DFT results

1. Al6Sr (space group No. 123): r2SCAN volume 22 Å³/atom
2. Rb2Cs2OBr2 (space group No. 139): MACE-MPA-0 (machine-learned potential) volume 41 Å³/atom
3. SnHfS4 (space group No. 74): PET-MAD-S 1.6 (machine-learned potential) volume 23 Å³/atom
4. CdSnO3 (space group P21/m): HSE06 volume 15 Å³/atom